DFT results

Q: What does GGA-PBE give for the (11-20) surface of In2PSb (space group R3m) (8.7 Å film)?
A: The ionization energy is 4.83 eV.

Task: estimate the LDA result for a two-dimensional (2D) nanosheet of platinum oxide PtO₂ (space group P6₃mc, no. 186) (3-layer slab) (remark: doubtful).
Answer: ionization energy 7.22 eV

Task: estimate the GGA-PBEsol result for the (10-10) facet of aluminum indium gallium antimonide Al₂InGa₃Sb₆ (space group P31m, no. 157) (d_slab = 19.7 Å).
Answer: ionization energy 4.59 eV

Q: What does GGA-PBEsol give for the w-AlN(10-10) surface (d_slab = 5.4 Å)?
A: The ionization energy is 5.76 eV.
As measured, AlN (P63mc) has an ionisation energy of 9.5 eV (air-exposed epitaxial film, unchanged after sputter and anneal, synchrotron ARUPS).

Q: What does LDA give for the HfSiO₄(010) surface (space group Cmmm, no. 65) (d_slab = 6.5 Å)?
A: The ionization energy is 7.62 eV.

Q: What does PBE+D3(BJ) give for the (11-20) surface of NaLiCl2 (space group R-3m) (11.3 Å film)?
A: The ionization energy is 6.50 eV.

Task: estimate the GGA-PBE result for the ZB GaAs(110) surface (d_slab = 16.3 Å).
Answer: ionization energy 4.91 eV
Experiment gives it an ionisation energy of 5.4 eV (single crystal, (110) face, cleaved surface, photoelectric yield spectra).

Task: estimate the HSE result for a sheet of Sn2Pt2Se5S3 (remark: doubtful).
Answer: ionization energy 6.04 eV

Q: What does r2SCAN+rVV10 give for the YNaAsBr(11-20) surface (space group R3m, no. 160) (d_slab = 16.5 Å)?
A: The ionization energy is 4.36 eV.

Q: What does optB88-vdW give for the (11-20) facet of strontium calcium sulfide SrCa₄S₅ (space group R-3m, no. 166) (d_slab = 6.1 Å)?
A: The ionization energy is 3.78 eV.

Q: What does PBE0@PBE give for a sheet of Ga2SeS (space group R3m) (2 layers) (remark: doubtful)?
A: The ionization energy is 6.20 eV.

Task: estimate the optB86b-vdW result for the CaCl2-type CaBr₂(001) surface (space group Pnnm, no. 58) (d_slab = 8.6 Å).
Answer: ionization energy 6.91 eV

Task: estimate the GGA-PBEsol result for the (11-20) surface of Zn3SSeTe (space group P3m1) (8.1 Å film).
Answer: ionization energy 5.52 eV

Q: What does GGA-PBEsol give for the VCrO₄-III(110) surface (d_slab = 9.2 Å)?
A: The ionization energy is 4.88 eV.

Q: What does PBE+D3(BJ) give for a two-dimensional (2D) nanosheet of GaAlIn₂Se₂Te₂ (space group Pm, no. 6) (2-layer slab) (remark: doubtful)?
A: The ionization energy is 5.69 eV.

Task: estimate the HSE06@PBE result for the Ga₂InPAs₂(100) surface (space group I-4m2, no. 119) (d_slab = 8.1 Å).
Answer: ionization energy 5.26 eV